IGZO (InGaZnO4) [P2/m], defect pair of a vacant zinc site and a vacant oxygen site (VZn–VO), Ga and Zn ordered in rows, charge +1, spin 1/2, on the O site with 2 Ga and 2 Zn at a mean 1.99 Å, about C1 symmetry, nucleus: Zn with 4 O at 1.96 to 2.03 Å, 4.41 Å from the atom with the most spin / DD-PBE0 on HSE06 geometries / quadrupole coupling eQVzz/h of ⁶⁷Zn: 8.40 MHz / net spin on the atom (in its Voronoi cell): 0.002 electrons
wurtzite zinc(II) oxide, defect pair of a vacant zinc site and a substitutional copper impurity at the zinc site (VZn–CuZn), charge -1, spin 1, about Cs symmetry, nucleus: Zn with 4 O at 1.94 to 1.99 Å, 3.21 Å from the atom with the most spin, mean of 2 alike / PBEsol on HSE06 geometries / quadrupole coupling eQVzz/h of ⁶⁷Zn: 7.57 MHz / net spin on the atom (in its Voronoi cell): 0.015 electrons